Relaxed structures from a DFT study of interstitial Si near the interface of HfO2/SiO2 on Si(001)

They can include metastable forms and reference structures, such as a clean host or a free molecule. Learned potentials proposed many of the starting structures, and made any amorphous part.

A periodic cell (H4Hf33O130Si123), relaxed in r2SCAN:
290
Lattice="10.8885 0 0 0 10.8885 0 1.0762 -0.3654 37.9438" pbc="T T T"
O 2.883 2.753 0.118
Si 4.072 3.869 0.249
O 8.348 8.134 0.152
Si 9.498 9.284 0.209
Si 2.046 7.073 0.349
Si 1.628 1.749 0.402
Si 4.141 9.415 0.387
Si 7.55 1.815 0.543
Si 7.235 6.99 0.455
Si 9.221 3.602 0.573
Si 0.28 8.177 1.506
Si 2.87 0.078 1.593
Si 5.715 2.807 1.624
Si 8.535 0.042 1.681
Si 3.077 5.49 1.688
Si 5.675 8.223 1.709
Si 0.141 2.796 1.829
Si 8.349 5.413 1.763
Si 4.312 1.411 2.954
Si 1.603 4.193 3.042
Si 9.823 6.829 2.967
Si 1.566 9.561 2.972
Si 7.077 9.605 3.015
Si 6.966 4.137 3.129
Si 4.385 6.837 3.1
Si 9.824 1.326 3.168
Si 8.446 8.205 4.344
Si 5.676 0.064 4.358
Si 8.39 2.743 4.414
Si 2.971 2.778 4.354
Si 0.258 5.53 4.413
Si 2.954 8.226 4.359
Si 0.301 -0.013 4.47
Si 5.69 5.506 4.509
Si 4.327 9.585 5.739
Si 1.647 1.415 5.768
Si 7.021 1.406 5.761
Si 4.292 4.126 5.781
Si 9.774 4.134 5.75
Si 1.609 6.889 5.76
Si 7.099 6.879 5.784
Si 9.776 9.542 5.774
Si 8.407 0.047 7.095
Si 2.996 0.065 7.14
Si 0.256 2.776 7.113
Si 5.679 2.778 7.12
Si 2.954 5.522 7.117
Si 8.437 5.496 7.144
Si 0.25 8.208 7.144
Si 5.705 8.239 7.119
Si 4.354 1.432 8.508
Si 9.758 1.415 8.464
Si 7.039 4.135 8.483
Si 1.602 4.17 8.474
Si 4.337 6.864 8.48
Si 9.787 6.86 8.521
Si 1.614 9.58 8.485
Si 7.071 9.601 8.486
Si 11.102 0.035 9.817
Si 2.996 2.845 9.822
Si 8.389 2.767 9.844
Si 5.74 0.084 9.853
Si 5.694 5.505 9.853
Si 11.142 5.501 9.873
Si 2.997 8.238 9.851
Si 8.413 8.235 9.864
Si 1.601 1.446 11.062
Si 9.721 4.154 11.191
Si 1.628 6.877 11.213
Si 7.036 6.88 11.216
Si 4.404 9.601 11.191
Si 7.065 1.421 11.281
Si 4.356 4.168 11.264
Si 9.751 9.594 11.258
Si 3.022 0.165 12.386
Si 11.096 2.723 12.424
Si 8.387 5.539 12.585
Si 3.007 5.575 12.608
Si 5.734 8.248 12.631
Si 11.156 8.233 12.576
Si 8.374 0.024 12.687
Si 5.718 2.801 12.655
Si 1.563 4.1 13.712
Si 1.72 9.685 13.715
Si 4.319 1.392 13.936
Si 9.812 1.403 13.923
Si 7.045 4.203 14.032
Si 9.785 6.887 13.958
Si 4.299 6.992 14.046
Si 7.061 9.549 14.16
Si 0.59 0.251 15.127
Si 2.649 2.582 15.081
Si 10.976 5.234 15.089
Si 8.745 3.041 15.197
Si 3.339 8.869 15.194
Si 5.154 10.481 15.228
Si 5.893 5.856 15.331
Si 8.302 7.926 15.502
O 1.603 1.441 15.624
O 9.878 4.137 15.7
O 7.115 6.842 15.777
H 0.887 5.845 16.174
O 3.049 3.425 16.416
O 8.143 2.286 16.52
O 11.191 10.264 16.485
H 5.414 0.014 16.635
O 2.569 8.784 16.665
O 5.159 5.541 16.758
O 8.943 8.166 17.009
Si 1.317 9.446 17.478
Si 7.823 2.787 18.023
Si 2.597 3.481 17.97
O 6.466 3.672 17.958
O 10.043 5.966 17.984
O 1.057 4.033 18.119
O 11.336 8.258 18.135
Si 5.307 4.776 18.16
Si 9.884 7.566 18.207
O 9.184 3.538 18.538
O 2.759 2.011 18.596
O 3.805 4.36 18.635
O 1.885 10.428 18.616
Si 10.48 4.55 18.657
O 7.4 1.57 18.97
O 5.895 5.682 19.391
Si 2.07 0.876 19.501
O 9.262 7.831 19.701
O 0.607 1.495 19.877
O 6.77 10.113 20.08
Si 7.593 0.593 20.242
O 10.627 4.809 20.236
O 9.209 0.356 20.292
O 3.794 8.979 20.329
O 2.879 0.597 20.859
Si 6.056 5.281 20.946
Si 10.404 1.154 20.987
Hf 5.595 8.884 21.133
O 1.084 8.724 21.244
Si 9.026 7.927 21.289
O 5.2 3.979 21.411
O 7.589 5.107 21.444
Si 2.677 8.668 21.482
O 7.2 1.287 21.644
O 5.326 6.573 21.737
O 7.422 7.874 21.658
O 9.958 2.477 21.876
Hf 9.672 4.518 21.868
O 3.078 5.485 21.89
O 2.797 2.947 22.211
O 9.536 6.632 22.209
O 9.512 9.156 22.184
O 11.03 0.345 22.252
Si 3.857 4.127 22.298
Si 3.696 6.938 22.367
O 5.23 10.41 22.486
Hf 3.191 0.915 22.789
O 2.641 9.681 22.933
O 11.243 4.685 23.12
Hf 11.247 9.307 23.055
Hf 7.536 6.515 23.318
Hf 6.582 0.839 23.464
O 4.899 1.937 23.554
O 1.601 1.674 23.802
Hf 10.426 1.542 23.933
O 6.441 4.873 23.876
O 8.417 1.962 24.03
O 3.889 4.326 23.969
O 8.843 4.805 23.959
O 3.57 7 24.051
Hf 4.643 9.076 24.099
Hf 1.822 3.727 24.198
O 6.027 7.482 24.272
O 11.564 7.75 24.399
Hf 10.428 6.012 24.642
O 6.393 10.093 24.735
O 10.592 10.585 24.688
O 8.726 7.358 24.753
O 3.664 0.218 24.919
Hf 7.516 3.535 25.068
Hf 5.081 5.799 25.09
O 10.991 3.011 25.273
O 1.378 5.425 25.38
O 6.555 1.61 25.501
Hf 4.516 2.169 25.638
O 2.681 2.92 25.942
Hf 2.174 7.236 25.944
O 3.675 8.668 25.955
O 5.59 3.901 26.059
O 6.734 6.14 26.4
O 3.726 5.93 26.534
O 8.603 9.684 26.503
O 9.834 5.962 26.558
Hf 6.831 10.598 26.675
O 1.439 0.677 26.824
Hf 8.307 7.495 26.756
O 1.233 9.018 26.77
Hf 3.021 10.389 26.799
Hf 10.512 10.353 26.777
O 9.913 1.378 27.026
O 8.011 3.684 26.952
Hf 0.943 2.624 27.18
O 4.661 0.817 27.254
O 6.433 8.793 27.488
Hf 6.518 4.828 27.988
O 1.914 6.832 28.014
O 9.961 7.886 28.005
O 7.247 1.054 28.151
O 10.389 3.833 28.189
O 2.222 3.752 28.326
Hf 8.878 2.41 28.378
Hf 3.377 5.423 28.511
O 4.879 3.63 28.58
O 8.066 6.089 28.572
Hf 9.994 5.787 28.715
O 2.779 9.629 28.765
O 10.63 10.268 28.849
O 5.229 6.35 28.853
Hf 0.847 8.44 28.917
Hf 5.577 1.777 29.206
O 0.941 1.8 29.334
Hf 5.746 8.319 29.344
O 7.309 3.373 29.42
O 5.359 10.447 29.64
O 3.699 1.429 29.874
O 11.09 6.886 30.083
Hf 2.369 2.928 30.194
O 9.294 1.795 30.271
O 7.375 8.224 30.308
O 2.86 5.089 30.387
Hf 3.517 10.282 30.469
Hf 10.911 0.425 30.568
O 9.566 4.586 30.725
O 4.376 8.423 30.846
O 1.013 9.307 30.829
O 5.875 2.385 31.235
Hf 7.953 3.171 31.398
O 1.944 0.805 31.602
O 1.078 3.614 31.672
Si 10.601 4.445 31.947
Si 7.73 8.362 31.88
O 3.548 3.345 32.027
O 7.076 4.854 32.052
O 9.196 7.798 32.117
Hf 11.195 7.815 32.091
O 9.907 0.006 32.262
O 2.411 7.159 32.252
O 7.483 9.894 32.321
Si 4.852 2.536 32.5
Hf 2.539 5.132 32.465
O 7.853 1.645 32.638
O 11.256 5.767 32.595
O 6.523 7.527 32.683
O 3.215 9.79 32.677
Si 8.441 0.179 32.926
O 4.255 1.079 32.909
O 4.74 5.897 32.929
Hf 4.076 7.911 32.924
Si 2.753 0.424 32.988
O 9.771 3.554 33.059
Si 6.393 5.885 33.058
O 5.464 3.269 33.824
O 11.21 8.677 33.878
O 1.933 0.734 34.312
O 2.453 5.172 34.427
O 7.211 5.807 34.47
O 8.296 0.02 34.554
Si 9.998 3.408 34.719
O 3.441 7.596 34.787
O 11.525 2.852 35.054
O 8.804 2.48 35.247
O 9.279 7.442 35.2
O 3.505 2.507 35.31
O 9.652 4.886 35.267
Si 10.773 8.12 35.321
Si 1.974 1.924 35.428
Si 5.134 2.762 35.355
Si 8.503 6.039 35.443
Si 2.464 6.443 35.426
Si 7.832 1.208 35.549
O 6.218 1.533 35.508
O 11.844 6.972 35.709
O 10.826 9.221 36.55
O 5.467 3.788 36.581
O 1.886 1.255 36.902
O 2.9 5.901 36.896
O 7.883 6.001 36.945
O 8.176 0.77 37.057
H 5.862 9.625 37.12
H 10.79 3.66 37.19
O 4.134 7.915 37.852

A periodic cell (H4Hf33O130Si123, charge +1, net moment 1 μB), relaxed in r2SCAN:
290
Lattice="10.8885 0 0 0 10.8885 0 1.0762 -0.3654 37.9438" pbc="T T T"
O 2.892 2.749 0.1
O 8.367 8.126 0.152
Si 9.493 9.3 0.232
Si 4.066 3.882 0.264
Si 1.63 1.757 0.399
Si 2.048 7.089 0.369
Si 4.158 9.413 0.393
Si 7.24 6.998 0.476
Si 7.55 1.826 0.557
Si 9.23 3.604 0.58
Si 0.288 8.193 1.519
Si 2.881 0.08 1.587
Si 5.719 2.819 1.633
Si 8.534 0.049 1.696
Si 3.077 5.495 1.7
Si 5.688 8.229 1.727
Si 0.153 2.799 1.835
Si 8.362 5.415 1.769
Si 4.328 1.406 2.954
Si 9.842 6.825 2.973
Si 1.59 9.562 2.977
Si 7.094 9.6 3.033
Si 6.987 4.134 3.137
Si 1.619 4.186 3.055
Si 4.404 6.829 3.108
Si 9.844 1.321 3.172
Si 5.694 0.06 4.365
Si 8.414 2.736 4.417
Si 2.994 2.769 4.36
Si 0.279 5.525 4.42
Si 2.978 8.219 4.362
Si 8.471 8.197 4.353
Si 0.326 -0.018 4.473
Si 5.714 5.499 4.515
Si 4.356 9.569 5.743
Si 1.678 1.399 5.773
Si 7.054 1.393 5.764
Si 4.326 4.109 5.784
Si 9.804 4.119 5.754
Si 1.642 6.876 5.763
Si 7.13 6.864 5.789
Si 9.812 9.528 5.777
Si 3.029 0.045 7.144
Si 8.444 0.031 7.094
Si 0.29 2.759 7.114
Si 5.717 2.761 7.123
Si 2.992 5.506 7.115
Si 8.471 5.478 7.148
Si 0.288 8.192 7.147
Si 5.739 8.222 7.12
Si 4.399 1.404 8.506
Si 9.8 1.391 8.465
Si 1.648 4.145 8.467
Si 7.084 4.109 8.488
Si 4.38 6.838 8.482
Si 9.832 6.836 8.518
Si 1.658 9.553 8.492
Si 7.117 9.575 8.481
Si 11.147 0.009 9.818
Si 5.79 0.052 9.847
Si 8.437 2.739 9.849
Si 3.046 2.82 9.812
Si 0.305 5.474 9.863
Si 5.742 5.478 9.854
Si 3.044 8.205 9.857
Si 8.461 8.209 9.857
Si 1.658 1.418 11.051
Si 9.787 4.124 11.184
Si 1.679 6.834 11.216
Si 7.098 6.846 11.213
Si 4.469 9.56 11.187
Si 7.115 1.38 11.278
Si 4.41 4.131 11.259
Si 9.801 9.559 11.255
Si 3.087 0.134 12.362
Si 11.165 2.695 12.419
Si 5.773 2.761 12.648
Si 3.063 5.527 12.609
Si 8.461 5.508 12.576
Si 5.803 8.206 12.633
Si 11.204 8.193 12.571
Si 8.426 -0.018 12.685
Si 1.634 4.049 13.734
Si 1.795 9.637 13.676
Si 4.379 1.344 13.927
Si 9.879 1.363 13.898
Si 7.135 4.149 14.003
Si 9.849 6.847 13.975
Si 4.377 6.925 14.036
Si 7.133 9.5 14.175
Si 0.648 0.189 15.078
Si 2.706 2.502 15.092
Si 11.047 5.192 15.098
Si 3.419 8.81 15.142
Si 8.832 2.997 15.186
Si 5.216 10.432 15.215
Si 5.983 5.773 15.301
Si 8.36 7.864 15.534
O 1.656 1.36 15.642
O 9.949 4.096 15.716
O 7.161 6.789 15.803
H 0.946 5.798 16.197
O 11.212 10.157 16.41
O 8.251 2.235 16.518
O 3.133 3.301 16.451
H 5.443 -0.041 16.631
O 2.635 8.711 16.612
O 5.279 5.328 16.709
O 8.988 8.067 17.068
Si 1.353 9.344 17.375
Si 7.963 2.671 18.039
Si 2.708 3.393 18
O 10.124 5.876 18.044
O 6.561 3.484 18.064
Si 5.432 4.636 18.14
O 0.538 8.156 18.087
O 1.17 3.941 18.166
Si 9.974 7.479 18.227
O 1.892 10.357 18.52
O 9.309 3.44 18.583
O 2.871 1.919 18.665
O 3.929 4.258 18.655
Si 10.592 4.463 18.693
O 7.646 1.389 18.947
O 6.053 5.614 19.298
Si 2.069 0.774 19.416
O 9.461 7.782 19.767
O 0.672 1.442 19.9
O 6.955 9.922 19.937
Si 7.717 0.431 20.231
O 10.768 4.734 20.276
O 3.965 8.844 20.258
O 9.327 0.252 20.505
O 2.818 0.188 20.795
Si 6.238 5.248 20.861
Hf 5.834 8.66 20.958
Si 10.527 1.131 21.08
O 1.211 8.978 21.151
Si 2.758 9.362 21.183
O 5.328 4.014 21.378
O 7.777 5.012 21.383
Si 9.245 7.926 21.352
O 7.144 1.084 21.595
O 3.106 2.729 21.616
O 5.753 6.584 21.643
O 3.148 5.471 21.721
O 7.667 7.974 21.715
O 10.035 2.457 21.938
Hf 9.792 4.52 21.901
Si 3.867 4.049 22.073
O 9.769 9.144 22.25
O 11.334 0.439 22.337
O 9.642 6.612 22.291
Si 3.041 6.956 22.409
O 5.596 9.909 22.462
Hf 2.951 1.112 22.794
O 2.856 9.814 22.869
Hf 11.452 9.353 23.108
Hf 7.476 6.446 23.184
O 11.294 4.82 23.253
Hf 6.579 0.689 23.438
O 4.853 1.676 23.451
O 1.553 2.206 23.63
O 3.756 4.132 23.776
O 6.388 4.815 23.822
Hf 10.45 1.653 24.01
O 8.41 1.885 24.01
O 8.816 4.782 23.95
Hf 4.573 8.915 24.035
O 3.32 6.857 24.106
O 5.869 7.399 24.147
Hf 1.783 4.013 24.54
O 11.532 7.817 24.466
O 10.721 -0.214 24.7
Hf 10.271 6.136 24.669
O 8.549 7.387 24.703
O 3.242 0.468 24.914
O 6.035 10.103 24.873
Hf 7.455 3.493 25.025
Hf 4.991 5.709 25.025
O 6.494 1.599 25.429
O 10.943 3.052 25.398
Hf 4.428 2.109 25.561
O 1.127 5.562 25.669
O 3.59 8.791 25.858
O 5.489 3.871 25.96
Hf 2.118 7.311 26.02
O 2.653 2.987 26.079
O 6.567 6.182 26.352
O 8.477 9.766 26.403
O 3.638 5.893 26.5
O 9.601 6.015 26.554
Hf 6.685 -0.247 26.739
Hf 8.155 7.557 26.726
O 1.161 9.081 26.793
Hf 10.386 10.385 26.801
Hf 2.876 10.475 26.792
O 1.3 0.739 26.917
O 7.888 3.717 26.919
O 9.779 1.404 27.045
O 4.593 0.798 27.169
Hf 0.856 2.669 27.322
O 6.396 8.801 27.517
O 9.876 7.971 27.938
Hf 6.426 4.881 27.953
O 1.972 6.982 28.089
O 7.128 1.132 28.159
O 10.257 3.905 28.207
Hf 8.766 2.464 28.387
O 2.104 3.852 28.41
O 4.808 3.688 28.545
Hf 3.32 5.488 28.553
O 7.919 6.183 28.56
Hf 9.844 5.858 28.715
O 5.158 6.403 28.845
O 2.669 9.741 28.776
Hf 11.642 8.51 28.939
O 10.524 10.329 28.862
Hf 5.506 1.877 29.244
O 0.852 1.875 29.371
O 7.226 3.458 29.425
Hf 5.692 8.351 29.381
O 5.297 10.495 29.608
O 3.63 1.498 29.853
O 10.977 6.94 30.049
O 9.202 1.849 30.268
Hf 2.301 2.987 30.256
O 7.317 8.262 30.347
O 2.866 5.121 30.431
Hf 3.468 10.344 30.465
Hf 10.827 0.476 30.592
O 9.48 4.659 30.736
O 4.303 8.476 30.841
O 0.9 9.362 30.842
O 5.792 2.469 31.241
Hf 7.882 3.244 31.421
O 1.883 0.868 31.595
O 0.999 3.69 31.685
Si 7.658 8.416 31.922
Si 10.517 4.515 31.96
O 3.459 3.375 32.088
O 7 4.919 32.069
Hf 11.119 7.875 32.13
O 9.124 7.854 32.156
O 9.827 0.075 32.275
O 2.341 7.212 32.257
O 7.406 9.954 32.328
Si 4.785 2.583 32.531
Hf 2.469 5.19 32.503
O 7.766 1.702 32.634
O 11.179 5.833 32.605
O 6.444 7.587 32.717
O 3.133 9.835 32.659
Si 8.358 0.241 32.94
O 4.209 1.102 32.883
Hf 4.002 7.964 32.949
Si 2.693 0.472 32.985
O 4.67 5.95 32.955
O 9.696 3.605 33.06
Si 6.323 5.941 33.093
O 5.422 3.303 33.841
O 11.155 8.728 33.9
O 1.884 0.783 34.309
O 2.388 5.221 34.45
O 7.158 5.858 34.49
O 8.231 0.07 34.559
Si 9.946 3.449 34.73
O 3.37 7.646 34.797
O 11.476 2.889 35.045
O 8.749 2.522 35.25
O 9.226 7.488 35.21
O 3.46 2.555 35.303
O 9.608 4.931 35.264
Si 10.718 8.166 35.35
Si 1.93 1.967 35.437
Si 5.09 2.801 35.38
O 6.17 1.568 35.531
Si 8.458 6.081 35.462
Si 2.406 6.487 35.458
Si 7.784 1.248 35.576
O 11.786 7.011 35.724
O 5.439 3.833 36.591
O 10.792 9.266 36.568
O 1.864 1.287 36.903
O 2.861 5.934 36.909
O 7.855 6.024 36.965
O 8.157 0.796 37.067
H 5.884 9.613 37.123
H 10.787 3.658 37.191
O 4.157 7.907 37.854

A periodic cell (H4Hf33O130Si123, charge +2), relaxed in r2SCAN:
290
Lattice="10.8885 0 0 0 10.8885 0 1.0762 -0.3654 37.9438" pbc="T T T"
O 2.884 2.749 0.086
O 8.353 8.126 0.138
Si 4.055 3.88 0.279
Si 9.477 9.301 0.25
Si 1.623 1.757 0.403
Si 2.029 7.086 0.381
Si 4.137 9.409 0.395
Si 7.226 7.001 0.48
Si 7.533 1.827 0.577
Si 9.209 3.6 0.59
Si 0.267 8.186 1.529
Si 2.862 0.074 1.591
Si 5.698 2.812 1.647
Si 8.509 0.043 1.708
Si 3.056 5.489 1.708
Si 5.666 8.224 1.728
Si 0.137 2.793 1.835
Si 8.34 5.413 1.772
Si 4.303 1.398 2.962
Si 9.818 6.819 2.979
Si 1.568 9.559 2.982
Si 7.068 9.592 3.04
Si 6.966 4.131 3.142
Si 1.596 4.179 3.061
Si 4.383 6.824 3.112
Si 9.825 1.317 3.176
Si 5.666 0.05 4.372
Si 8.39 2.729 4.42
Si 2.966 2.758 4.365
Si 0.251 5.515 4.425
Si 2.952 8.211 4.366
Si 8.443 8.187 4.358
Si 0.299 -0.027 4.478
Si 5.688 5.49 4.52
Si 4.326 9.559 5.748
Si 1.65 1.389 5.778
Si 7.026 1.384 5.764
Si 4.298 4.098 5.786
Si 9.775 4.11 5.758
Si 1.613 6.867 5.765
Si 7.101 6.854 5.793
Si 9.782 9.518 5.779
Si 2.995 0.032 7.148
Si 8.411 0.018 7.094
Si 0.258 2.747 7.116
Si 5.685 2.747 7.125
Si 2.96 5.492 7.114
Si 0.254 8.18 7.148
Si 5.706 8.208 7.122
Si 8.439 5.466 7.151
Si 4.366 1.388 8.508
Si 9.765 1.377 8.463
Si 1.616 4.131 8.467
Si 7.05 4.096 8.489
Si 4.344 6.822 8.481
Si 9.797 6.824 8.519
Si 1.621 9.54 8.494
Si 7.081 9.562 8.48
Si 5.75 0.03 9.849
Si 11.107 -0.004 9.819
Si 8.4 2.72 9.846
Si 3.009 2.8 9.812
Si 5.702 5.46 9.853
Si 11.16 5.459 9.859
Si 3.003 8.187 9.854
Si 8.42 8.195 9.857
Si 1.621 1.399 11.054
Si 9.755 4.104 11.173
Si 1.64 6.818 11.216
Si 7.051 6.832 11.208
Si 4.423 9.536 11.188
Si 7.076 1.36 11.272
Si 4.37 4.11 11.258
Si 9.756 9.548 11.253
Si 3.042 0.106 12.367
Si 11.128 2.679 12.418
Si 8.423 5.489 12.55
Si 5.728 2.73 12.641
Si 3.02 5.504 12.607
Si 5.746 8.177 12.637
Si 11.159 8.181 12.562
Si 8.377 -0.034 12.688
Si 1.594 4.033 13.739
Si 1.744 9.615 13.688
Si 4.334 1.314 13.93
Si 9.837 1.349 13.894
Si 9.797 6.834 13.949
Si 7.102 4.125 13.967
Si 4.324 6.887 14.052
Si 7.064 9.485 14.168
Si 0.602 0.181 15.081
Si 2.667 2.479 15.089
Si 11.002 5.195 15.081
Si 8.798 2.998 15.165
Si 3.343 8.761 15.164
Si 5.145 10.396 15.234
Si 5.952 5.719 15.281
Si 8.287 7.843 15.488
O 1.613 1.346 15.659
O 9.904 4.105 15.704
O 7.106 6.758 15.794
H 0.885 5.813 16.188
O 11.15 10.161 16.428
O 8.215 2.252 16.507
O 3.125 3.265 16.453
H 5.386 -0.072 16.648
O 2.515 8.623 16.626
O 5.313 5.192 16.697
O 8.918 8.06 17.025
Si 1.264 9.317 17.381
Si 8.016 2.665 18.042
Si 2.696 3.388 17.991
Si 5.45 4.552 18.146
O 10.105 5.908 18.089
O 6.558 3.371 18.18
O 1.184 3.992 18.155
Si 9.847 7.497 18.222
O 11.283 8.233 18.205
O 9.352 3.465 18.533
O 1.876 10.306 18.526
O 2.771 1.915 18.682
O 3.941 4.2 18.671
Si 10.607 4.49 18.692
O 7.88 1.357 18.96
O 6.082 5.564 19.27
Si 1.971 0.751 19.386
O 9.175 7.774 19.725
O 11.431 1.343 19.882
O 6.927 10 19.911
Si 7.721 0.48 20.276
O 10.82 4.708 20.291
O 2.692 0.186 20.797
O 9.259 0.16 20.786
Si 6.508 5.121 20.771
O 7.929 4.444 21.124
Hf 6.106 8.669 21.067
Si 3.224 9.409 21.093
Si 10.524 1.061 21.169
Si 9.261 7.957 21.323
O 5.33 4.216 21.421
O 6.573 6.593 21.479
O 7.06 1.203 21.563
O 3.141 2.79 21.601
O 3.045 5.535 21.616
O 2.038 8.059 21.662
Hf 9.808 4.463 21.88
O 10.46 8.851 21.868
O 10.126 2.404 22.037
Si 3.851 4.152 22.019
O 4.459 7.804 22.114
O 7.905 8.535 22.056
O 9.379 6.535 22.157
Si 3.08 6.966 22.327
O 11.425 0.358 22.36
O 5.678 9.991 22.482
Hf 2.941 1.174 22.778
O 2.963 9.881 22.849
Hf 0.79 9.333 23.228
O 11.311 4.932 23.287
Hf 7.575 6.522 23.34
Hf 6.592 0.765 23.425
O 4.846 1.731 23.466
O 1.534 2.249 23.612
O 3.74 4.277 23.711
O 6.453 4.878 23.788
O 8.44 1.914 24.023
O 8.846 4.843 24.032
O 3.188 6.94 23.986
Hf 4.643 8.96 24.018
Hf 10.469 1.625 24.094
O 5.91 7.427 24.214
Hf 1.792 4.052 24.518
O 11.538 7.8 24.512
O 10.752 10.588 24.696
Hf 10.311 6.1 24.816
O 8.687 7.455 24.796
O 3.202 0.52 24.901
O 5.988 10.174 24.884
Hf 7.461 3.523 25.045
Hf 5.015 5.708 25.002
O 6.513 1.632 25.439
O 10.948 3.095 25.404
Hf 4.434 2.107 25.568
O 1.19 5.559 25.741
O 3.609 8.831 25.792
O 5.486 3.888 25.881
O 2.677 3.023 26.05
Hf 2.157 7.339 26.038
O 6.644 6.154 26.334
O 8.42 9.866 26.312
O 3.692 5.968 26.465
Hf 6.657 -0.205 26.748
O 9.689 6.065 26.713
Hf 8.189 7.653 26.788
O 1.224 9.108 26.78
Hf 10.348 10.321 26.829
Hf 2.865 10.502 26.776
O 1.286 0.755 26.888
O 7.903 3.732 26.935
O 9.763 1.387 26.994
O 4.593 0.807 27.158
Hf 0.889 2.678 27.327
O 6.431 8.814 27.519
O 9.886 8.311 27.762
Hf 6.488 4.944 27.991
O 2.042 7.04 28.098
O 7.125 1.151 28.178
O 10.277 3.86 28.228
Hf 8.779 2.421 28.379
O 2.145 3.876 28.389
O 4.862 3.732 28.52
Hf 3.359 5.516 28.546
O 7.956 6.273 28.601
Hf 9.841 5.755 28.804
O 5.192 6.438 28.839
O 2.69 9.789 28.77
Hf 11.68 8.57 28.924
O 10.595 10.412 28.887
Hf 5.532 1.927 29.267
O 0.894 1.911 29.367
O 7.286 3.498 29.431
Hf 5.712 8.396 29.397
O 5.316 10.527 29.6
O 3.661 1.542 29.849
O 10.94 6.991 29.942
O 9.237 1.869 30.269
Hf 2.329 3.027 30.254
O 7.34 8.313 30.348
O 2.875 5.163 30.407
Hf 3.49 10.377 30.47
Hf 10.869 0.519 30.616
O 9.53 4.676 30.738
O 4.316 8.511 30.839
O 0.942 9.376 30.838
O 5.829 2.502 31.245
Hf 7.918 3.259 31.44
O 1.92 0.896 31.591
O 1.035 3.713 31.698
Si 7.685 8.437 31.926
Si 10.557 4.537 31.98
O 3.505 3.42 32.061
O 7.025 4.942 32.054
O 9.154 7.868 32.135
Hf 11.146 7.927 32.161
O 9.855 0.084 32.28
O 2.367 7.252 32.259
O 7.433 9.969 32.345
Si 4.815 2.62 32.538
Hf 2.521 5.23 32.507
O 7.796 1.712 32.63
O 11.21 5.878 32.57
O 6.466 7.603 32.705
O 3.163 9.868 32.663
O 4.235 1.138 32.872
O 4.685 5.975 32.938
Si 8.389 0.253 32.956
Si 2.723 0.506 32.992
Hf 4.025 8 32.971
O 9.712 3.634 33.06
Si 6.343 5.957 33.086
O 5.44 3.34 33.848
O 11.155 8.768 33.911
O 1.896 0.811 34.3
O 2.395 5.244 34.44
O 7.169 5.872 34.48
O 8.257 0.091 34.568
Si 9.957 3.469 34.746
O 3.384 7.655 34.798
O 11.488 2.912 35.038
O 8.752 2.544 35.241
O 9.227 7.508 35.195
O 3.47 2.576 35.286
O 9.62 4.958 35.255
Si 1.94 1.988 35.441
Si 5.101 2.821 35.391
Si 10.714 8.189 35.365
O 6.178 1.584 35.511
Si 8.462 6.101 35.466
Si 2.409 6.502 35.466
Si 7.792 1.268 35.584
O 11.789 7.031 35.697
O 5.444 3.842 36.605
O 10.79 9.277 36.583
O 1.867 1.296 36.894
O 2.845 5.936 36.91
O 7.85 6.035 36.958
O 8.154 0.814 37.07
H 5.861 9.607 37.122
H 10.748 3.641 37.188
O 4.134 7.903 37.853
